Relaxed structures from a DFT study of SiH2(NHtBu)2 adsorbed on chlorinated rutile TiO2(110), with 2.6 terminal Cl and 2.6 bridging Cl per nm²

They can include metastable forms and reference structures, such as a clean host or a free molecule. Learned potentials proposed many of the starting structures, and made any amorphous part.

A slab (C8Cl12H46N2O150SiTi72), relaxed in r2SCAN+rVV10 with the first 108 atoms held:
291
Lattice="17.7045 0 0 0 12.9648 0 0 0 35" pbc="T T F"
H 0.857 6.479 5
H 3.808 6.479 5
H 6.759 6.479 5
H 9.71 6.479 5
H 12.66 6.479 5
H 15.611 6.479 5
H 0.857 12.962 5
H 3.808 12.962 5
H 6.759 12.962 5
H 9.71 12.962 5
H 12.66 12.962 5
H 15.611 12.962 5
H 2.945 4.038 5.433
H 5.896 4.038 5.433
H 8.846 4.038 5.433
H 11.797 4.038 5.433
H 14.748 4.038 5.433
H 17.698 4.038 5.433
O 2.939 6.291 5.391
O 5.889 6.291 5.391
O 8.84 6.291 5.391
O 11.791 6.291 5.391
O 14.742 6.291 5.391
O 17.692 6.291 5.391
H 2.945 10.521 5.433
H 5.896 10.521 5.433
H 8.846 10.521 5.433
H 11.797 10.521 5.433
H 14.748 10.521 5.433
H 17.699 10.521 5.433
O 2.938 12.774 5.391
O 5.889 12.773 5.391
O 8.84 12.773 5.391
O 11.791 12.773 5.391
O 14.742 12.773 5.391
O 17.692 12.774 5.391
O 0 3.241 6.001
O 2.951 3.241 6.001
O 5.902 3.241 6.001
O 8.852 3.241 6.001
O 11.803 3.241 6.001
O 14.754 3.241 6.001
O 0 9.724 6.001
O 2.951 9.724 6.001
O 5.901 9.724 6.001
O 8.852 9.724 6.001
O 11.803 9.724 6.001
O 14.754 9.724 6.001
Ti 0 0 7.27
Ti 2.951 0 7.27
Ti 5.902 0 7.27
Ti 8.852 0 7.27
Ti 11.803 0 7.27
Ti 14.754 0 7.27
O 1.475 1.269 7.27
O 4.426 1.269 7.27
O 7.377 1.269 7.27
O 10.328 1.269 7.27
O 13.278 1.269 7.27
O 16.229 1.269 7.27
Ti 1.475 3.241 7.27
Ti 4.426 3.241 7.27
Ti 7.377 3.241 7.27
Ti 10.328 3.241 7.27
Ti 13.278 3.241 7.27
Ti 16.229 3.241 7.27
O 1.475 5.214 7.27
O 4.426 5.214 7.27
O 7.377 5.214 7.27
O 10.328 5.214 7.27
O 13.278 5.214 7.27
O 16.229 5.214 7.27
Ti 0 6.482 7.27
Ti 2.951 6.482 7.27
Ti 5.902 6.482 7.27
Ti 8.852 6.482 7.27
Ti 11.803 6.482 7.27
Ti 14.754 6.482 7.27
O 1.475 7.751 7.27
O 4.426 7.751 7.27
O 7.377 7.751 7.27
O 10.328 7.751 7.27
O 13.278 7.751 7.27
O 16.229 7.751 7.27
Ti 1.475 9.724 7.27
Ti 4.426 9.724 7.27
Ti 7.377 9.724 7.27
Ti 10.328 9.724 7.27
Ti 13.278 9.724 7.27
Ti 16.229 9.724 7.27
O 1.475 11.696 7.27
O 4.426 11.696 7.27
O 7.377 11.696 7.27
O 10.328 11.696 7.27
O 13.278 11.696 7.27
O 16.229 11.696 7.27
O 0 3.241 8.538
O 2.951 3.241 8.538
O 5.902 3.241 8.538
O 8.852 3.241 8.538
O 11.803 3.241 8.538
O 14.754 3.241 8.538
O 0 9.724 8.538
O 2.951 9.724 8.538
O 5.901 9.724 8.538
O 8.852 9.724 8.538
O 11.803 9.724 8.538
O 14.754 9.724 8.538
O 0.009 6.458 9.278
O 2.965 6.465 9.284
O 5.898 6.466 9.271
O 8.882 6.464 9.265
O 11.831 6.46 9.302
O 14.737 6.455 9.296
O 0.014 12.948 9.276
O 2.99 12.945 9.295
O 5.899 12.94 9.303
O 8.855 12.941 9.275
O 11.823 12.947 9.281
O 14.751 12.95 9.289
Ti 7.385 6.458 10.352
Ti 16.17 6.468 10.443
Ti 1.565 12.944 10.447
Ti 10.354 12.95 10.388
O 1.474 1.965 10.534
O 4.435 1.964 10.547
O 7.387 1.962 10.535
O 10.338 1.957 10.53
O 13.289 1.964 10.545
O 16.237 1.963 10.534
Ti 0.016 3.228 10.547
Ti 11.803 3.222 10.528
O 1.47 4.49 10.54
O 4.438 4.496 10.531
O 7.386 4.5 10.528
O 10.337 4.49 10.545
O 16.234 4.487 10.547
Ti 1.506 6.474 10.493
Ti 10.446 6.459 10.494
O 1.486 8.44 10.528
O 4.442 8.443 10.542
O 7.381 8.437 10.525
O 10.319 8.442 10.536
O 13.285 8.443 10.539
O 16.239 8.441 10.523
Ti 2.953 9.718 10.533
O 1.488 10.972 10.536
O 10.321 10.972 10.543
O 13.282 10.975 10.538
O 16.239 10.977 10.537
Ti 7.294 12.948 10.495
Ti 16.213 12.943 10.467
Ti 2.965 3.221 10.598
Ti 5.909 3.227 10.555
Ti 14.757 3.226 10.573
O 13.293 4.482 10.574
Ti 4.344 6.456 10.594
Ti 0.001 9.709 10.648
Ti 5.904 9.7 10.566
Ti 8.867 9.707 10.551
Ti 11.818 9.707 10.586
Ti 14.759 9.7 10.557
O 4.442 10.963 10.572
O 7.386 10.966 10.553
Ti 13.356 12.94 10.633
Ti 8.853 3.225 10.656
Ti 13.31 6.467 10.729
Ti 4.432 12.954 10.732
O 0.014 6.459 11.779
O 2.953 6.463 11.809
O 5.926 6.47 11.792
O 8.829 6.469 11.774
O 11.792 6.464 11.846
O 14.795 6.472 11.837
O 2.936 12.946 11.836
O 8.879 12.949 11.791
O 0.006 12.961 11.769
O 5.937 12.952 11.849
O 11.801 12.951 11.816
O 14.775 12.956 11.82
O 2.977 3.239 12.505
O 5.91 3.244 12.502
O 11.791 3.215 12.509
O 0.007 9.701 12.539
O 2.94 9.702 12.508
O 11.82 9.702 12.497
O 14.757 9.702 12.494
O 8.851 3.231 12.55
O 14.78 3.216 12.584
O 17.701 3.229 12.564
O 5.93 9.697 12.579
O 8.836 9.691 12.568
Ti 8.857 6.467 13.541
Ti 0.01 12.95 13.537
Ti 0.019 6.466 13.552
Ti 5.897 6.501 13.578
Ti 8.868 12.955 13.566
Ti 16.26 3.23 13.685
Ti 7.396 9.726 13.689
Ti 11.833 12.931 13.667
O 1.457 1.248 13.812
O 7.43 1.245 13.815
Ti 7.251 3.244 13.816
Ti 10.388 3.218 13.825
O 10.275 5.204 13.814
O 16.278 5.196 13.849
O 4.444 7.727 13.84
O 10.299 7.723 13.812
O 16.289 7.724 13.802
Ti 1.532 9.706 13.821
Ti 10.502 9.709 13.849
Ti 16.108 9.711 13.803
O 1.43 11.689 13.809
O 10.326 11.684 13.83
O 13.286 11.705 13.84
O 16.266 11.697 13.813
O 4.433 1.219 13.869
O 10.329 1.231 13.858
O 13.272 1.237 13.882
O 16.261 1.252 13.856
Ti 1.654 3.23 13.861
Ti 13.158 3.253 13.876
O 1.479 5.216 13.855
O 4.469 5.242 13.893
O 7.373 5.237 13.886
O 13.297 5.21 13.863
O 1.454 7.718 13.852
O 7.379 7.717 13.886
O 13.28 7.697 13.862
Ti 4.3 9.748 13.882
O 4.453 11.69 13.877
O 7.421 11.672 13.862
Ti 5.933 0.012 14.047
Ti 4.46 3.224 13.968
Ti 11.787 6.467 14.021
Ti 14.788 6.481 14.024
Ti 13.311 9.686 13.954
Ti 14.781 12.95 14.031
Ti 2.935 12.957 14.026
Ti 2.963 6.468 14.081
O 2.986 3.227 15.037
O 5.92 3.211 15.026
O 11.774 3.245 15.002
O 2.917 9.718 15
O 11.835 9.708 15.031
O 14.771 9.704 15.011
Cl 0.059 3.217 15.644
Cl 8.904 9.671 15.64
Cl 8.848 3.231 15.671
Cl 14.702 3.232 15.653
Cl 5.846 9.638 15.659
Cl 17.697 9.714 15.662
H 11.778 12.689 15.693
Cl 11.608 6.451 16.232
Cl 14.962 6.583 16.235
Cl 2.755 12.926 16.233
Cl 6.114 0.078 16.257
H 9.512 0.222 16.262
Cl 2.939 6.508 16.29
Cl 14.867 12.861 16.252
Si 10.855 12.959 16.892
H 12.497 1.617 16.969
H 11.278 9.083 17.374
H 13.087 10.779 17.393
N 11.702 1.314 17.518
H 10.804 3.865 17.536
H 12.546 3.84 17.809
H 9.612 11.257 17.78
N 10.549 11.625 17.881
C 11.576 3.63 18.267
C 11.06 9.304 18.419
C 12.86 11.021 18.433
H 9.326 2.095 18.545
H 10.004 9.092 18.608
H 13.128 12.064 18.613
C 11.486 2.168 18.702
C 11.391 10.761 18.736
H 11.654 8.634 19.044
H 11.459 4.293 19.127
H 13.489 10.394 19.068
C 10.104 1.887 19.283
H 13.565 2.058 19.304
H 10.01 0.848 19.605
C 12.577 1.885 19.738
H 12.533 0.85 20.079
H 9.928 2.526 20.149
C 11.084 11.045 20.208
H 10.022 10.891 20.415
H 11.336 12.073 20.469
H 12.467 2.54 20.605
H 11.657 10.377 20.854

A slab (C8Cl12H46N2O150SiTi72), relaxed in r2SCAN+rVV10 with the first 108 atoms held:
291
Lattice="17.7045 0 0 0 12.9648 0 0 0 35" pbc="T T F"
H 0.857 6.479 5
H 3.808 6.479 5
H 6.759 6.479 5
H 9.71 6.479 5
H 12.66 6.479 5
H 15.611 6.479 5
H 0.857 12.962 5
H 3.808 12.962 5
H 6.759 12.962 5
H 9.71 12.962 5
H 12.66 12.962 5
H 15.611 12.962 5
H 2.945 4.038 5.433
H 5.896 4.038 5.433
H 8.846 4.038 5.433
H 11.797 4.038 5.433
H 14.748 4.038 5.433
H 17.698 4.038 5.433
O 2.939 6.291 5.391
O 5.889 6.291 5.391
O 8.84 6.291 5.391
O 11.791 6.291 5.391
O 14.742 6.291 5.391
O 17.692 6.291 5.391
H 2.945 10.521 5.433
H 5.896 10.521 5.433
H 8.846 10.521 5.433
H 11.797 10.521 5.433
H 14.748 10.521 5.433
H 17.699 10.521 5.433
O 2.938 12.774 5.391
O 5.889 12.773 5.391
O 8.84 12.773 5.391
O 11.791 12.773 5.391
O 14.742 12.773 5.391
O 17.692 12.774 5.391
O 0 3.241 6.001
O 2.951 3.241 6.001
O 5.902 3.241 6.001
O 8.852 3.241 6.001
O 11.803 3.241 6.001
O 14.754 3.241 6.001
O 0 9.724 6.001
O 2.951 9.724 6.001
O 5.901 9.724 6.001
O 8.852 9.724 6.001
O 11.803 9.724 6.001
O 14.754 9.724 6.001
Ti 0 0 7.27
Ti 2.951 0 7.27
Ti 5.902 0 7.27
Ti 8.852 0 7.27
Ti 11.803 0 7.27
Ti 14.754 0 7.27
O 1.475 1.269 7.27
O 4.426 1.269 7.27
O 7.377 1.269 7.27
O 10.328 1.269 7.27
O 13.278 1.269 7.27
O 16.229 1.269 7.27
Ti 1.475 3.241 7.27
Ti 4.426 3.241 7.27
Ti 7.377 3.241 7.27
Ti 10.328 3.241 7.27
Ti 13.278 3.241 7.27
Ti 16.229 3.241 7.27
O 1.475 5.214 7.27
O 4.426 5.214 7.27
O 7.377 5.214 7.27
O 10.328 5.214 7.27
O 13.278 5.214 7.27
O 16.229 5.214 7.27
Ti 0 6.482 7.27
Ti 2.951 6.482 7.27
Ti 5.902 6.482 7.27
Ti 8.852 6.482 7.27
Ti 11.803 6.482 7.27
Ti 14.754 6.482 7.27
O 1.475 7.751 7.27
O 4.426 7.751 7.27
O 7.377 7.751 7.27
O 10.328 7.751 7.27
O 13.278 7.751 7.27
O 16.229 7.751 7.27
Ti 1.475 9.724 7.27
Ti 4.426 9.724 7.27
Ti 7.377 9.724 7.27
Ti 10.328 9.724 7.27
Ti 13.278 9.724 7.27
Ti 16.229 9.724 7.27
O 1.475 11.696 7.27
O 4.426 11.696 7.27
O 7.377 11.696 7.27
O 10.328 11.696 7.27
O 13.278 11.696 7.27
O 16.229 11.696 7.27
O 0 3.241 8.538
O 2.951 3.241 8.538
O 5.902 3.241 8.538
O 8.852 3.241 8.538
O 11.803 3.241 8.538
O 14.754 3.241 8.538
O 0 9.724 8.538
O 2.951 9.724 8.538
O 5.901 9.724 8.538
O 8.852 9.724 8.538
O 11.803 9.724 8.538
O 14.754 9.724 8.538
O 0.009 6.459 9.278
O 2.974 6.466 9.291
O 5.901 6.467 9.283
O 8.874 6.466 9.275
O 11.828 6.462 9.304
O 14.739 6.457 9.296
O 0.029 12.95 9.266
O 2.978 12.945 9.302
O 5.884 12.94 9.295
O 8.862 12.943 9.276
O 11.819 12.95 9.283
O 14.751 12.95 9.271
Ti 7.376 6.463 10.387
Ti 16.166 6.468 10.447
Ti 16.238 12.943 10.354
Ti 7.317 12.95 10.439
O 1.47 1.962 10.54
O 4.432 1.962 10.543
O 7.388 1.96 10.525
O 10.337 1.959 10.531
O 13.295 1.961 10.542
O 16.234 1.955 10.527
Ti 11.807 3.243 10.529
O 1.467 4.487 10.542
O 4.435 4.493 10.537
O 7.383 4.497 10.534
O 10.339 4.489 10.542
O 16.237 4.484 10.547
Ti 1.517 6.479 10.475
Ti 10.435 6.466 10.497
O 1.48 8.443 10.53
O 4.439 8.447 10.545
O 7.383 8.442 10.531
O 10.326 8.447 10.539
O 13.287 8.447 10.546
O 16.239 8.445 10.53
Ti 2.951 9.723 10.525
O 1.483 10.976 10.538
O 7.385 10.97 10.542
O 10.323 10.974 10.538
O 13.29 10.979 10.53
O 16.235 10.984 10.527
Ti 1.593 12.948 10.498
Ti 10.36 12.962 10.491
Ti 0.016 3.238 10.551
Ti 2.964 3.217 10.594
Ti 5.908 3.229 10.555
Ti 8.851 3.226 10.646
Ti 14.758 3.21 10.572
O 13.295 4.48 10.573
Ti 4.371 6.455 10.632
Ti 5.904 9.693 10.56
Ti 8.869 9.721 10.551
Ti 11.817 9.698 10.592
Ti 14.761 9.713 10.557
O 4.438 10.966 10.57
Ti 13.199 12.937 10.594
Ti 13.302 6.469 10.733
Ti -0.001 9.709 10.655
Ti 4.453 12.952 10.728
O 0.013 6.459 11.776
O 2.947 6.463 11.819
O 5.922 6.475 11.821
O 8.841 6.467 11.792
O 14.793 6.469 11.838
O 2.939 12.948 11.846
O 8.866 12.945 11.774
O 11.807 12.947 11.808
O 5.942 12.954 11.835
O 14.779 12.954 11.795
O 17.683 12.952 11.778
O 11.793 6.463 11.85
O 2.972 3.231 12.504
O 5.907 3.229 12.496
O 8.854 3.231 12.541
O 11.801 3.221 12.506
O 2.923 9.706 12.499
O 11.832 9.72 12.502
O 14.764 9.728 12.503
O 17.701 9.725 12.547
O 14.79 3.214 12.583
O 17.694 3.211 12.572
O 5.93 9.704 12.564
O 8.857 9.706 12.558
Ti 0.011 6.468 13.544
Ti 0.006 12.949 13.546
Ti 8.872 12.95 13.545
Ti 14.75 0.02 13.581
Ti 8.855 6.458 13.57
Ti 16.257 3.243 13.697
Ti 5.894 6.51 13.666
Ti 7.401 9.722 13.671
O 1.45 1.244 13.825
O 7.435 1.24 13.8
O 10.311 1.235 13.837
O 13.3 1.245 13.842
Ti 7.256 3.243 13.809
Ti 10.394 3.223 13.802
O 1.472 5.21 13.843
O 7.377 5.222 13.849
O 10.288 5.203 13.825
O 1.446 7.719 13.845
O 4.428 7.732 13.828
O 7.404 7.739 13.847
O 10.306 7.728 13.832
O 16.287 7.729 13.799
Ti 1.527 9.701 13.83
Ti 4.293 9.747 13.848
Ti 10.508 9.705 13.85
Ti 16.105 9.726 13.82
O 1.424 11.691 13.827
O 7.428 11.675 13.822
O 10.334 11.699 13.842
O 4.43 1.215 13.869
O 16.237 1.238 13.895
Ti 1.653 3.227 13.864
Ti 13.161 3.263 13.892
O 4.461 5.239 13.892
O 13.304 5.208 13.881
O 16.274 5.192 13.851
O 13.282 7.702 13.869
O 4.439 11.692 13.852
O 13.324 11.726 13.892
O 16.228 11.722 13.891
Ti 5.937 0.004 14.001
Ti 4.46 3.214 13.951
Ti 11.787 6.474 14.043
Ti 14.784 6.495 14.03
Ti 13.313 9.707 13.967
Ti 2.934 12.952 14.042
Ti 2.953 6.458 14.051
Ti 11.813 12.946 14.071
O 2.992 3.224 15.036
O 5.918 3.21 15.016
O 11.771 3.231 14.997
O 2.924 9.72 14.991
O 11.838 9.711 15.033
O 14.773 9.692 15.027
Cl 5.852 9.666 15.6
Cl 8.917 9.749 15.638
Cl 0.067 3.232 15.653
Cl 8.86 3.195 15.652
Cl 14.704 3.16 15.663
Cl 0 9.696 15.676
H 6.02 6.698 15.773
Cl 6.128 0.009 16.217
H 8.304 6.195 16.179
Cl 14.977 6.565 16.237
Cl 11.775 0.024 16.284
Cl 11.619 6.446 16.254
Cl 2.918 6.496 16.276
Cl 2.775 12.928 16.251
Si 7.007 6.397 16.919
H 5.385 4.77 17.035
H 6.96 2.481 17.433
N 6.19 5.07 17.57
H 8.348 8.046 17.751
H 5.249 2.58 17.85
N 7.426 7.675 17.946
H 6.767 10.33 17.93
H 4.863 8.645 17.957
C 6.263 2.727 18.232
H 8.604 4.113 18.378
C 6.463 4.165 18.706
C 5.237 8.254 18.904
C 7.113 9.916 18.876
H 8.196 10.052 18.935
H 4.958 7.201 18.971
C 6.747 8.437 19.018
H 6.418 2.028 19.057
C 7.901 4.356 19.178
H 4.447 4.335 19.482
H 8.086 5.381 19.499
H 4.736 8.789 19.713
H 6.66 10.491 19.686
C 5.473 4.447 19.84
H 8.107 3.695 20.021
H 5.587 5.458 20.227
C 7.241 7.956 20.386
H 8.328 8.045 20.452
H 6.975 6.915 20.561
H 5.624 3.746 20.663
H 6.8 8.558 21.183

A slab (C8Cl12H46N2O150SiTi72), relaxed in r2SCAN+rVV10 with the first 108 atoms held:
291
Lattice="17.7045 0 0 0 12.9648 0 0 0 35" pbc="T T F"
H 0.857 6.479 5
H 3.808 6.479 5
H 6.759 6.479 5
H 9.71 6.479 5
H 12.66 6.479 5
H 15.611 6.479 5
H 0.857 12.962 5
H 3.808 12.962 5
H 6.759 12.962 5
H 9.71 12.962 5
H 12.66 12.962 5
H 15.611 12.962 5
H 2.945 4.038 5.433
H 5.896 4.038 5.433
H 8.846 4.038 5.433
H 11.797 4.038 5.433
H 14.748 4.038 5.433
H 17.698 4.038 5.433
O 2.939 6.291 5.391
O 5.889 6.291 5.391
O 8.84 6.291 5.391
O 11.791 6.291 5.391
O 14.742 6.291 5.391
O 17.692 6.291 5.391
H 2.945 10.521 5.433
H 5.896 10.521 5.433
H 8.846 10.521 5.433
H 11.797 10.521 5.433
H 14.748 10.521 5.433
H 17.699 10.521 5.433
O 2.938 12.774 5.391
O 5.889 12.773 5.391
O 8.84 12.773 5.391
O 11.791 12.773 5.391
O 14.742 12.773 5.391
O 17.692 12.774 5.391
O 0 3.241 6.001
O 2.951 3.241 6.001
O 5.902 3.241 6.001
O 8.852 3.241 6.001
O 11.803 3.241 6.001
O 14.754 3.241 6.001
O 0 9.724 6.001
O 2.951 9.724 6.001
O 5.901 9.724 6.001
O 8.852 9.724 6.001
O 11.803 9.724 6.001
O 14.754 9.724 6.001
Ti 0 0 7.27
Ti 2.951 0 7.27
Ti 5.902 0 7.27
Ti 8.852 0 7.27
Ti 11.803 0 7.27
Ti 14.754 0 7.27
O 1.475 1.269 7.27
O 4.426 1.269 7.27
O 7.377 1.269 7.27
O 10.328 1.269 7.27
O 13.278 1.269 7.27
O 16.229 1.269 7.27
Ti 1.475 3.241 7.27
Ti 4.426 3.241 7.27
Ti 7.377 3.241 7.27
Ti 10.328 3.241 7.27
Ti 13.278 3.241 7.27
Ti 16.229 3.241 7.27
O 1.475 5.214 7.27
O 4.426 5.214 7.27
O 7.377 5.214 7.27
O 10.328 5.214 7.27
O 13.278 5.214 7.27
O 16.229 5.214 7.27
Ti 0 6.482 7.27
Ti 2.951 6.482 7.27
Ti 5.902 6.482 7.27
Ti 8.852 6.482 7.27
Ti 11.803 6.482 7.27
Ti 14.754 6.482 7.27
O 1.475 7.751 7.27
O 4.426 7.751 7.27
O 7.377 7.751 7.27
O 10.328 7.751 7.27
O 13.278 7.751 7.27
O 16.229 7.751 7.27
Ti 1.475 9.724 7.27
Ti 4.426 9.724 7.27
Ti 7.377 9.724 7.27
Ti 10.328 9.724 7.27
Ti 13.278 9.724 7.27
Ti 16.229 9.724 7.27
O 1.475 11.696 7.27
O 4.426 11.696 7.27
O 7.377 11.696 7.27
O 10.328 11.696 7.27
O 13.278 11.696 7.27
O 16.229 11.696 7.27
O 0 3.241 8.538
O 2.951 3.241 8.538
O 5.902 3.241 8.538
O 8.852 3.241 8.538
O 11.803 3.241 8.538
O 14.754 3.241 8.538
O 0 9.724 8.538
O 2.951 9.724 8.538
O 5.901 9.724 8.538
O 8.852 9.724 8.538
O 11.803 9.724 8.538
O 14.754 9.724 8.538
O 0.009 6.459 9.278
O 2.973 6.466 9.291
O 5.901 6.467 9.283
O 8.874 6.466 9.275
O 11.828 6.462 9.304
O 14.739 6.457 9.296
O 0.029 12.95 9.266
O 2.978 12.945 9.301
O 5.884 12.94 9.294
O 8.862 12.943 9.276
O 11.819 12.95 9.283
O 14.751 12.95 9.271
Ti 7.376 6.463 10.387
Ti 16.166 6.469 10.447
Ti 16.238 12.944 10.354
Ti 7.317 12.95 10.439
O 1.47 1.962 10.54
O 4.432 1.962 10.542
O 7.387 1.96 10.525
O 10.337 1.959 10.531
O 13.295 1.961 10.542
O 16.233 1.955 10.527
Ti 11.807 3.242 10.529
O 1.467 4.487 10.542
O 4.435 4.493 10.537
O 7.383 4.497 10.534
O 10.339 4.489 10.542
O 16.237 4.484 10.547
Ti 1.517 6.479 10.475
Ti 10.435 6.465 10.497
O 1.48 8.444 10.53
O 4.439 8.447 10.545
O 7.383 8.442 10.531
O 10.325 8.447 10.539
O 13.287 8.447 10.546
O 16.239 8.445 10.53
Ti 2.95 9.723 10.525
O 1.483 10.976 10.538
O 7.385 10.97 10.542
O 10.323 10.974 10.538
O 13.29 10.979 10.53
O 16.235 10.984 10.527
Ti 1.593 12.948 10.498
Ti 10.36 12.961 10.491
Ti 0.015 3.238 10.551
Ti 2.965 3.217 10.594
Ti 5.908 3.229 10.555
Ti 8.851 3.226 10.646
Ti 14.758 3.211 10.572
O 13.294 4.48 10.573
Ti 4.371 6.455 10.633
Ti 5.904 9.694 10.56
Ti 8.868 9.721 10.551
Ti 11.818 9.698 10.592
Ti 14.761 9.713 10.557
O 4.438 10.966 10.57
Ti 13.199 12.938 10.594
Ti 13.303 6.469 10.733
Ti -0.001 9.709 10.655
Ti 4.453 12.951 10.727
O 0.013 6.459 11.776
O 2.947 6.463 11.819
O 5.922 6.475 11.821
O 8.841 6.467 11.792
O 14.793 6.47 11.838
O 2.938 12.948 11.846
O 8.866 12.945 11.774
O 11.807 12.946 11.808
O 5.942 12.953 11.835
O 14.779 12.954 11.795
O 17.683 12.952 11.778
O 11.793 6.463 11.85
O 2.972 3.231 12.503
O 5.906 3.229 12.496
O 8.854 3.23 12.541
O 11.801 3.221 12.506
O 2.923 9.706 12.499
O 11.832 9.72 12.502
O 14.764 9.728 12.503
O 17.701 9.726 12.547
O 14.79 3.214 12.583
O 17.694 3.211 12.572
O 5.93 9.704 12.565
O 8.856 9.706 12.558
Ti 0.011 6.468 13.544
Ti 0.005 12.949 13.546
Ti 8.872 12.95 13.545
Ti 14.75 0.02 13.581
Ti 8.855 6.458 13.57
Ti 16.256 3.243 13.697
Ti 5.895 6.51 13.666
Ti 7.401 9.722 13.671
O 1.449 1.244 13.825
O 7.434 1.24 13.8
O 10.311 1.235 13.837
O 13.3 1.245 13.842
Ti 7.256 3.242 13.808
Ti 10.394 3.223 13.803
O 1.471 5.21 13.843
O 7.376 5.222 13.848
O 10.287 5.202 13.825
O 1.446 7.72 13.845
O 4.428 7.732 13.828
O 7.404 7.739 13.847
O 10.306 7.728 13.831
O 16.286 7.729 13.8
Ti 1.527 9.7 13.83
Ti 4.293 9.748 13.848
Ti 10.508 9.705 13.849
Ti 16.105 9.726 13.82
O 1.424 11.691 13.827
O 7.428 11.675 13.822
O 10.333 11.699 13.841
O 4.43 1.216 13.868
O 16.236 1.238 13.894
Ti 1.652 3.227 13.864
Ti 13.161 3.263 13.892
O 4.46 5.239 13.892
O 13.303 5.208 13.881
O 16.274 5.192 13.852
O 13.282 7.702 13.869
O 4.439 11.693 13.852
O 13.324 11.726 13.892
O 16.228 11.722 13.891
Ti 5.936 0.004 14
Ti 4.46 3.214 13.951
Ti 11.788 6.474 14.043
Ti 14.785 6.495 14.03
Ti 13.313 9.707 13.967
Ti 2.934 12.953 14.041
Ti 2.954 6.458 14.051
Ti 11.812 12.946 14.071
O 2.992 3.224 15.035
O 5.918 3.209 15.015
O 11.771 3.231 14.997
O 2.924 9.721 14.991
O 11.838 9.711 15.033
O 14.772 9.692 15.027
Cl 5.852 9.667 15.6
Cl 8.917 9.748 15.637
Cl 0.067 3.231 15.653
Cl 8.859 3.194 15.652
Cl 14.704 3.16 15.663
Cl 0 9.696 15.676
H 6.018 6.702 15.77
Cl 6.128 0.009 16.216
H 8.3 6.186 16.174
Cl 14.977 6.566 16.238
Cl 11.775 0.023 16.284
Cl 11.618 6.447 16.253
Cl 2.918 6.496 16.276
Cl 2.775 12.929 16.251
Si 7.005 6.395 16.915
H 5.369 4.782 17.032
H 6.932 2.483 17.423
N 6.178 5.075 17.566
H 8.355 8.036 17.747
H 5.221 2.589 17.838
N 7.432 7.67 17.942
H 6.788 10.328 17.927
H 4.873 8.654 17.958
C 6.235 2.73 18.222
H 8.584 4.101 18.377
C 6.442 4.165 18.7
C 5.247 8.259 18.905
C 7.132 9.912 18.873
H 8.217 10.041 18.931
H 6.385 2.027 19.044
H 4.964 7.208 18.97
C 6.758 8.435 19.015
C 7.88 4.346 19.176
H 4.426 4.349 19.471
H 8.071 5.37 19.5
H 4.751 8.796 19.715
H 6.684 10.49 19.683
C 5.451 4.451 19.833
H 8.08 3.682 20.017
H 5.573 5.46 20.224
C 7.252 7.95 20.383
H 8.34 8.031 20.446
H 6.978 6.911 20.558
H 5.595 3.745 20.653
H 6.818 8.556 21.18
